Simulation summary

Calculations on Ti2CO [R-3m] with r²SCAN+rVV10 yield a largest plasma energy ħω_p along any direction of 6.55 eV and a difference between the maximum and minimum plasma frequencies of 3.15 eV.

Calculations on Nb4CoP [P4/mcc] with r²SCAN+rVV10 yield a largest plasma energy ħω_p along any direction of 2.57 eV and a difference between the maximum and minimum plasma frequencies of 0.29 eV.

With r²SCAN+rVV10, we obtain for Sr2InGe [Amm2] a largest plasma energy ħω_p along any direction of 3.54 eV and a difference between the maximum and minimum plasma frequencies of 2.75 eV.

Calculations on CaZn2 [Imma] with r²SCAN+rVV10 yield a largest plasma energy ħω_p along any direction of 5.10 eV and a difference between the maximum and minimum plasma frequencies of 0.90 eV.

With r²SCAN+rVV10, we obtain for Fe3Pt2Al [Cmmm] a largest plasma energy ħω_p along any direction of 6.08 eV and an ωp↑² − ωp↓² (↑ majority spin, ↓ minority spin) of 21.3 eV².

With r²SCAN+rVV10, we obtain for Hf3Ta3CoTe2 [P-62m] a largest plasma energy ħω_p along any direction of 3.51 eV and a difference between the maximum and minimum plasma frequencies of 1.32 eV.

Calculations on Y3RuI3 [P2_1/m] with r²SCAN+rVV10 yield a largest plasma energy ħω_p along any direction of 1.32 eV and a difference between the maximum and minimum plasma frequencies of 0.94 eV.

With r²SCAN+rVV10, we obtain for lanthanum monochloride (LaCl) [R-3m] a largest plasma energy ħω_p along any direction of 1.22 eV and a plasma frequency anisotropy ωp,mid/ωp,min of 4.1.

Calculations on neodymium diantimonide (NdSb2) [Cmce] with r²SCAN+rVV10 yield a largest plasma energy ħω_p along any direction of 5.02 eV and a difference between the maximum and minimum plasma frequencies of 3.99 eV.

Calculations on copper ditelluride (CuTe2) [P-3m1] with r²SCAN+rVV10 yield a largest plasma energy ħω_p along any direction of 8.45 eV and a mean plasma frequency ωp,∥ parallel to the layers of 6.93 eV.

Calculations on La2H5 [R-3m] with r²SCAN+rVV10 yield a largest plasma energy ħω_p along any direction of 2.41 eV and a difference between the maximum and minimum plasma frequencies of 1.15 eV.

Calculations on Ca2PdH5 [Cmmm] with r²SCAN+rVV10 yield a largest plasma energy ħω_p along any direction of 2.37 eV and a difference between the maximum and minimum plasma frequencies of 1.20 eV.